Computed values

Q: What does rigid-ion Morse (force field) give for monoclinic Al4Cu3LiO8 (space group C2)?
A: The lowest optical phonon at the zone centre (negative if imaginary) is 67.06 cm⁻¹.

Q: What does LDA give for tetragonal Al2CoPt (space group P4/mmm) (in the CoNiAl2 lattice)?
A: The net moment is 0.10 μB per atom.

Q: What does GW (G₀W₀@PBE) give for tetragonal NaO2STa (space group P4/mmm) ((110) in-plane biaxial strain of +2%)?
A: The calculated band gap is 2.36 eV.

Task: estimate the LDA result for orthorhombic InLiOTe (space group Pmm2) ((001) in-plane biaxial strain of -0.8%).
Answer: volume 20.1 Å³ per atom